With harmonic transition-state theory on rev-vdW-DF2, we obtain for O2(ads) → 2 O(ads) on Ir(111) covered with 1.9 CH2CHCH2 nm⁻² (A = 1.03 nm²) (remark: this method missed its lab check on clean surfaces' barriers; any barrier to entering the layer is left out) a log10 γ (reaction probability per gas-phase collision with the surface, no blocking by the layer, 300 °C) of 0.0. Calculations on an In atom (bonded to 5 O; 3.79 Å from the defect) at interstitial H (charge -1; as a hydroxyl; nearest metals Ga at 2.4 Å, In at 2.7 Å, In at 2.7 Å, In at 2.8 Å and In at 2.8 Å) in amorphous 2:1:1 indium-gallium-zinc oxide with DFT (r2SCAN) (remark: not checked against measurements; a learned potential made the glass; metals trap two of the electrons, and in HSE06 such forms are almost never as stable as charge +1; without the cell's charged background, about 0.2 eV higher per unit of positive charge; with the core hole its sign may differ) yield an initial-state contribution to the In 1s binding energy shift from the average over In atoms in the defect-free film of -0.24 eV and an initial-state indium 1s core-electron binding energy minus that of the same atom without the defect of -0.10 eV. Calculations on a Si atom (in Cl5Si2; bonded to 3 Cl and Si) of reacted Si2Cl6 (split into Cl5H2NSi2 (with NH2 from the slab, with no bond to the surface) and Cl (on Al)) on NH2/NH3-terminated AlN(0001) (3:1, one adsorbate on each top Al atom) (1.00 nm⁻² coverage) with r²SCAN ΔSCF on r²SCAN+rVV10 geometries (remark: its lab check passed, but had no case like this; the slab has an unscreened polarization field; the slab's own field lowers the top's lines by roughly 0.55 eV against the substrate's; other products may be lower) yield a Si 2p3/2 binding energy (referenced to the vacuum level of the adsorbate-free surface, calibrated to one measured line) of 107.33 eV. With r²SCAN on HSE06 geometries, we obtain for interstitial C in 4H-SiC (space group P63mc) (4H polytype, charge +1, spin 1/2, about C1 symmetry, nucleus: C with 4 Si at 1.84 to 1.90 Å, 2.79 Å from the atom with the most spin) a spin-up minus spin-down electron count in the atom's Voronoi cell of 0.042 electrons. With rev-vdW-DF2, we obtain for the band of the in-plane vibration of H bonded to three Mo (the lower in wavenumber of 2 such; one mode per cell) at the reacting site before the step F* + H* → HF (earlier: HF dissociates at a bond to H) on bare Mo(110) surface (simulation cell of 1.1 nm²) (remark: such values missed their lab check in r2SCAN+rVV10) an ω_harm of 760 1/cm. With scalar-relativistic r²SCAN, we obtain for an isolated neutral K–Ru atom pair (μ < 0 if Ru is δ−, lowest-energy electronic solution found) an electric dipole moment at an internuclear distance of 1.2 Å of 1.13 D, an electric dipole moment at an internuclear distance of 1.3 Å of 0.71 D, an electric dipole moment at an internuclear distance of 1.4 Å of 0.29 D, an electric dipole moment at an internuclear distance of 1.5 Å of -0.40 D, an electric dipole moment at an internuclear distance of 1.6 Å of -1.09 D and an electric dipole moment at an internuclear distance of 1.8 Å of -2.43 D. With HSE06 on r²SCAN geometries, we obtain for an In atom (with a share of the trapped electrons; neighbours O at 2.11, 2.16, 2.26 and 2.28 Å; nearest metal In at 2.72 Å; 4.43 Å from the defect) at interstitial H (charge -1; as a hydroxyl; nearest metals Ga at 2.3 Å, In at 2.5 Å, In at 2.5 Å, In at 2.8 Å and Ga at 2.9 Å) in amorphous 3:1:1 indium-gallium-zinc oxide (remark: such values missed their lab check, which had only other elements; a learned potential made the glass; it may ionize in a larger cell; metals trap two of the electrons, and in HSE06 such forms are almost never as stable as charge +1; includes a lasting rearrangement of the glass) a C_Q(¹¹⁵In) of -304 MHz and an asymmetry parameter η of the electric field gradient tensor of 0.54. With a collision-limit estimate on PBE0-D3(BJ), we obtain for the gas-phase reaction ZrCp(OiPr)3 → ZrCp(OiPr)2 + OiPr (remark: not checked against measurements) an upper-bound log10 k(p→∞) at 200 °C, with k in s⁻¹ of -27.8, an upper-bound log10 k(p→∞) at 300 °C, with k in s⁻¹ of -19.4 and an upper-bound log10 k(p→∞) at 400 °C, with k in s⁻¹ of -13.5. Calculations on V_{Ge} in zinc blende Si0.5Ge0.5 (space group F-43m, No. 216) (an ordered alloy, charge -3, spin 1/2, about C2v symmetry, nucleus: Si with 4 Ge at 2.41 to 2.46 Å, 4.39 Å from the atom with the most spin, mean of 2 alike) with hybrid DFT (HSE06) (remark: a lower, rearranged state exists; the state is in doubt; the isotropic part lacks core polarization) yield a ²⁹Si isotropic hf coupling (Axx + Ayy + Azz)/3 of -40.7 MHz and a silicon-29 dipolar hyperfine coupling constant (A∥ − A_iso)/2 of -5.09 MHz. With r²SCAN+rVV10 on rev-vdW-DF2 geometries, we obtain for an ordered monolayer of the thiol C18H38S (R-SH → RS* + H*, R = octadecyl, H* on a surface anion) on bare monoclinic HfO2(001) (2.53 molecules per nm², 2 per cell) (remark: this kind of calculation missed its lab check; such changes were mostly too negative; includes a rearrangement of the surface) a ΔΦ (vacuum level shift, no band bending) of -0.59 eV. With DFT-PBEsol, we obtain for polar orthorhombic (Pca21) Hf0.5Zr0.5O2 with La on 6.25% of the cation sites, Ge on 3.12% of the cation sites and compensating vacancies on 1.56% of the O sites (stress-free, one quasi-random Zr15Hf14La2GeO63 cell, uniform polarization reversal through the tetragonal structure) (remark: not checked against measurements; includes an atom's hop to another site) a polarization switching barrier of 33.2 meV per formula unit, an energy offset of the reversed-polarization state from the starting state, without dopant migration of -3.3 meV per formula unit and a spontaneous polarisation along c, taken as half the switched charge of 47.5 μC/cm². With r²SCAN+rVV10, we obtain for the reaction O-H* + Ru(acac)3 → O-Ru(acac)2* + Hacac (Ru(acac)3 = tris(acetylacetonato)ruthenium) at a full inhibitor layer of bis(dimethylamino)dimethylsilane (bound by SiMe2(NMe2)2 + H* → SiC4H12N* + C2H7N; 0.7 per nm²) on methyl-terminated amorphous SiO2 with residual OH (2.8 Si-CH3 and 1.4 OH per nm²), a model of SiOCH (supercell area of 1.45 nm²) (remark: one patch of a glass that a learned potential made; the slab may have a lower form) a net Bader charge of the reacting H atom at the TS of 0.67 e and a net Bader charge of the reacting Ru atom at the TS of 1.69 e. With DFT (r2SCAN), we obtain for a Zn atom (bonded to 5 O; 3.42 Å from the defect) at an O vacancy holding one H (charge -1; as H on metal; the missing O was bonded to 2 In and 1 Ga; nearest metals In at 2.0 Å, In at 2.3 Å, Ga at 2.4 Å, Ga at 3.0 Å and Zn at 3.5 Å) in amorphous In-Ga-Zn oxide (In:Ga:Zn = 3:1:2) (remark: such values missed their lab check; a learned potential made the glass; metals trap two of the electrons, and in HSE06 such forms are almost never as stable as charge +1) a zinc-67 quadrupolar coupling C_Q of 27.8 MHz and an asymmetry parameter η of the electric field gradient tensor of 0.64. With r²SCAN+rVV10, we obtain for one Cr atom on free-standing monolayer 1H-MoS2 with a vacancy of one Mo and all its six S neighbours (remark: not checked against measurements; the empty opening is metastable; the atom falls into the opening, which then holds it; leaving the opening costs more) a penetration barrier through the sheet from the landing site of 0.00 eV. With scalar-relativistic LDA, we obtain for an isolated neutral Tc–I atom pair (different orbitals for different spins, lowest state found) (remark: unlike r2SCAN's) a N↑ − N↓ at 1 Å separation of 0.00, a N↑ − N↓ at 1.5 Å separation of 0.00 and a N↑ − N↓ at 2.4 Å separation of 4. With binary-encounter-Bethe (BEB) theory on Hartree-Fock orbitals with an ωB97M-V threshold, we obtain for gaseous Ag(dmae) (name: (2-dimethylaminoethoxo)silver) (remark: not checked against measurements; Hartree-Fock's electronic state may differ from DFT's) a σ_ion (total, electron impact, 8 eV) of 0.0908 Å², a σ_ion (total, electron impact, 10 eV) of 0.556 Å², a σ_ion (total, electron impact, 12 eV) of 1.27 Å², a σ_ion (total, electron impact, 15 eV) of 2.75 Å², a σ_ion (total, electron impact, 20 eV) of 6.62 Å² and a σ_ion (total, electron impact, 30 eV) of 12.7 Å². Calculations on the Si-terminated C49-TiSi2(021) slab (cell edges a < c < b) with adsorbed SiCl2I2 with optB88-vdW//rev-vdW-DF2 (remark: the same calculation in rev-vdW-DF2 missed its lab check on binding energies) yield a G_ads (harmonic), 10 Pa, 200 °C of 0.61 eV, a G_ads (harmonic), 10 Pa, 300 °C of 0.86 eV and a G_ads (harmonic), 10 Pa, 400 °C of 1.11 eV. Calculations on a C_{i}-C_{i} pair in Si (charge -1, spin 1/2, about Cs symmetry, nucleus: Si with 1 C at 1.79 Å and 3 Si at 2.33 to 2.38 Å, 1.79 Å from the atom with the most spin) with hybrid DFT (HSE06) (remark: the isotropic part lacks core polarization) yield a ²⁹Si isotropic hf coupling (Axx + Ayy + Azz)/3 of 32.4 MHz and a silicon-29 dipolar hyperfine coupling constant (A∥ − A_iso)/2 of 0.75 MHz. Calculations on SiIOH adsorbed on Si-terminated Mo5Si3(110) with rev-vdW-DF2 yield a shortest Si-Mo distance (adsorbate Si, surface Mo) of 2.51 Å, an O–H bond distance in the adsorbate of 0.97 Å, an O–Si bond distance in the adsorbate of 1.66 Å and a Si–I bond distance in the adsorbate of 2.53 Å. Calculations on (dimethylamino)trimethylsilane adsorbed on TiN(111), with a full layer of F in the places of the next N (0.93 nm² cell, gas at 10 Pa) with transition-state theory on rev-vdW-DF2//r²SCAN+rVV10 (remark: not checked against measurements) yield a log₁₀ of the equilibrium fractional surface coverage of the undissociated molecule at 250 °C, reactions excluded of -9.4. Calculations on Ta_{B} in cubic BN (space group F-43m, No. 216) with r²SCAN with HSE06 band edges (remark: spin-orbit coupling matters here, and is left out; less sure for a partly filled d or f shell; the host's gap may be too narrow) yield a charge-state transition level (+2/+1) referenced to the VBM of 2.67 eV, a charge-state transition level (+2/+1) under the CBM of 3.12 eV, a charge-state transition level (+1/0) referenced to the VBM of 4.06 eV and a donor ionization energy (+1/0) of 1.73 eV. Calculations on gaseous ScH (name: scandium monohydride) with ωB97M-V//ωB97X-D3(BJ) (remark: a ground state's spin is unsure; spin-contaminated) yield an anion relaxation energy (E_relaxed − E_neutral geometry) of -0.09 eV. With HSE06 + Boltzmann transport with a constant mean free path, we obtain for L12 Rh3V (cell and coordinates from the r²SCAN meta-GGA) (remark: the same calculation in r2SCAN missed its lab check) a low-field Hall coefficient R0 at T = 295 K of 0.693 ×10⁻¹⁰ m³/C. Calculations on gaseous Sn(OMe)3 (name: trimethoxotin) with binary-encounter-Bethe (BEB) theory on Hartree-Fock orbitals with an ωB97M-V threshold (remark: not checked against measurements) yield a maximum total electron ionization cross section σ_max of 16.1 Å² and an incident electron energy at maximum ionization cross section of 82 eV.